At the rev-vdW-DF2 level, orthorhombic Al$_{3}$B$_{5}$N$_{8}$ in Pmm2 (at 8 GPa) shows a unit-cell edge length a of 5.397 Å, a cell length b of 5.763 Å, a lattice parameter c of 4.796 Å, a ρ of 2.750 g/cm3, a nearest-neighbor distance averaged over all atoms of 1.501 Å and a d$_{min}$(B–first shell) of 1.378 Å.
At the PBE level, tetragonal Sr$_{3}$HfTi$_{2}$O$_{9}$ in P4/mmm (+2% biaxial strain in the (001) plane) shows a unit-cell edge length a of 4.109 Å, a lattice parameter c of 11.86 Å, a ρ of 5.648 g/cm3, a nearest-neighbor distance averaged over all atoms of 2.156 Å, a d$_{min}$(O–first shell) of 1.910 Å and a longest O–neighbour distance in the first coordination sphere of 2.089 Å.
At the LDA level, GeSi2N4 in Pm (-1% uniaxial strain along [010]) shows a unit-cell edge length a of 7.744 Å, a cell length b of 2.927 Å, a lattice parameter c of 7.759 Å, a ρ of 4.020 g/cm3, a nearest-neighbor distance averaged over all atoms of 1.746 Å and a d$_{min}$(Si–first shell) of 1.714 Å.
At the PBEsol level, tetragonal FePt$_{4}$Ni$_{3}$ in P4mm shows a unit-cell edge length a of 3.764 Å, a lattice parameter c of 7.343 Å, a ρ of 16.15 g/cm3 and a nearest-neighbor distance averaged over all atoms of 2.569 Å.
According to PBEsol, tetragonal Sc$_{6}$GaC$_{2}$Bi in P4/mmm (+2% uniaxial strain along [001]) has a unit-cell edge length a of 4.463 Å, a lattice parameter c of 9.105 Å, a ρ of 5.242 g/cm3, a nearest-neighbor distance averaged over all atoms of 2.422 Å, a d$_{min}$(Sc–first shell) of 2.235 Å and a longest Sc–neighbour distance in the first coordination sphere of 2.280 Å.
According to r²SCAN, Bi3SbSe3Te3 in Cm (+3% biaxial strain in the (001) plane) has a unit-cell edge length a of 21.71 Å, a cell length b of 4.384 Å, a lattice parameter c of 7.274 Å, a ρ of 6.671 g/cm3, a nearest-neighbor distance averaged over all atoms of 2.947 Å and a d$_{min}$(Se–first shell) of 2.848 Å.
According to PBEsol, tetragonal ZrHfSe$_{4}$ in P$\bar{4}$m2 (at 0.5 GPa) has a unit-cell edge length a of 4.565 Å, a lattice parameter c of 6.612 Å, a ρ of 7.056 g/cm3, a nearest-neighbor distance averaged over all atoms of 2.657 Å and a ⟨d⟩ from the Hf site to its 8 NNs of 2.824 Å.
At the PBEsol level, trigonal ScAlN$_{2}$ in P$\bar{3}$m1 shows a unit-cell edge length a of 3.021 Å, a lattice parameter c of 14.81 Å, a ρ of 4.253 g/cm3, a nearest-neighbor distance averaged over all atoms of 2.126 Å, a d$_{min}$(N–first shell) of 2.074 Å and a longest N–neighbour distance in the first coordination sphere of 2.189 Å.
According to PBE+U, orthorhombic Cs$_{2}$Mn$_{2}$Sb$_{2}$O$_{7}$ in Imm2 has a unit-cell edge length a of 6.104 Å, a cell length b of 10.17 Å and a lattice parameter c of 9.681 Å.
According to PBEsol, B2 WMo in Pm$\bar{3}$m has a unit-cell edge length a of 3.144 Å, a ρ of 14.95 g/cm3, a nearest-neighbor distance averaged over all atoms of 2.723 Å, a d$_{min}$(Mo–first shell) of 2.723 Å and a longest Mo–neighbour distance in the first coordination sphere of 2.723 Å.
At the PBE+D3(BJ) level, TiMo2ReS8 in Pmm2 (+0.5% biaxial strain in the (010) plane) shows a unit-cell edge length a of 3.202 Å, a cell length b of 11.66 Å, a lattice parameter c of 5.551 Å, a ρ of 5.468 g/cm3, a nearest-neighbor distance averaged over all atoms of 2.393 Å and a d$_{min}$(Re–first shell) of 2.387 Å.
According to PBEsol, monoclinic Ti$_{3}$PtSi$_{4}$ in Pm has a unit-cell edge length a of 4.924 Å, a cell length b of 3.716 Å, a lattice parameter c of 6.333 Å, a ρ of 6.466 g/cm3, a nearest-neighbor distance averaged over all atoms of 2.463 Å and a cell angle beta (conventional cell) of 91.64 °.
At the PBE level, trigonal GeSi$_{3}$ in P3m1 (-2.4% biaxial strain in the (0001) plane) shows a unit-cell edge length a of 3.803 Å, a lattice parameter c of 19.47 Å, a ρ of 3.205 g/cm3, a nearest-neighbor distance averaged over all atoms of 2.353 Å, a d$_{min}$(Si–first shell) of 2.341 Å and a longest Si–neighbour distance in the first coordination sphere of 2.420 Å.
At the PBEsol level, orthorhombic Fe$_{3}$Ga$_{3}$N$_{4}$Cl$_{4}$ in Imm2 (+0.8% biaxial strain in the (001) plane) shows a unit-cell edge length a of 6.447 Å, a cell length b of 6.530 Å, a lattice parameter c of 9.645 Å, a ρ of 4.699 g/cm3, a nearest-neighbor distance averaged over all atoms of 2.041 Å and a d$_{min}$(N–first shell) of 1.892 Å.
At the PBEsol level, orthorhombic BiScO$_{3}$ in Pnma (-1.5% uniaxial strain along [100]) shows a unit-cell edge length a of 5.754 Å, a cell length b of 8.036 Å, a lattice parameter c of 5.567 Å, a ρ of 7.790 g/cm3, a nearest-neighbor distance averaged over all atoms of 2.135 Å and a d$_{min}$(Sc–first shell) of 2.101 Å.
At the PBEsol level, tetragonal InGaAl2N4 in I-4 (at 5 gigapascals) shows a unit-cell edge length a of 4.525 Å, a lattice parameter c of 8.973 Å, a ρ of 5.324 g/cm3, a nearest-neighbor distance averaged over all atoms of 1.917 Å, a d$_{min}$(In–first shell) of 2.115 Å and a longest In–neighbour distance in the first coordination sphere of 2.115 Å.